First-principles data

Formula & System & Functional & Remark & Reaction energy of the ligand's uptake [eV] \\
\hline
(001)-oriented SnF$_{4}$ surface & reaction SnH2* + F* + SiH4(g) → SnH3* + SiH3F(g) at a top Sn atom (originally bonded to 6 F), surface unit cell of 1.65 nm² & r²SCAN+rVV10 & not checked against measurements; a state may be metastable & 0.09 \\
GaF$_{3}$(01-12) at its fivefold site & reaction Ga(NH2)2* + F* + NH3(g) → Ga(NH2)3* + HF(g) at a top Ga atom (originally bonded to 5 F), surface unit cell of 2.01 nm² & RPBE//r²SCAN+rVV10 & not checked against measurements; a state may be metastable & 0.53 \\